DFT results

compound & space group & system & lab value & theory & remark & calculated band gap [eV] \\
\hline
NaCu4Se2S2 & P3m1 & - & - & DFT-r2SCAN & - & 0.00 \\
Ge2BiTaO6 & P1 & - & - & DFT-HSE06 & doubtful: the cells may differ in a second way, such as a distortion that only some of them made, so their differences needn't come from the stated change & 3.03 \\
AuSnAs & C2 & - & - & DFT-HSE06 & - & 0.23 \\
TaRh6Pt5 & Cmmm & (010) face, 17.4 Å film & - & DFT-PBEsol & - & 0.00 \\
CoPt5 & P-62m & (10-10) face, 12.3 Å film & - & HISS & - & 0.00 \\
NbCoP & Pnma & (010) surface, 5.4 Å film & - & DFT-r2SCAN & - & 0.00 \\
In4Sn3O12 & P1 & - & In4Sn3O12 (phase not stated): optical gap = 3.5 eV (film, 1e+21 carriers per cm³, 298 K, rough value, sputtered at room temperature, degenerate n-type, optical transmission) & DFT-HSE06 & - & 2.72 \\
YTaGe & P4/nmm & (100) face, 10.0 Å film & - & DFT-HSE06 & - & 0.00 \\
UTcC2 & Pnma & (001) face, 11.0 Å film & - & r²SCAN+SOC & - & 0.00 \\
Li2SrSe2 & P-3m1 & (11-20) surface, 12.9 Å film & - & DFT-PBEsol & - & 2.76 \\
Co2Sn3 & P63/mmc & (0001) surface, 12.6 Å film & - & DFT-HSE06 & - & 0.00 \\
Fe3C-type Pt3Si & - & (100) face, 11.0 Å film & - & DFT-HSE06 & - & 0.00 \\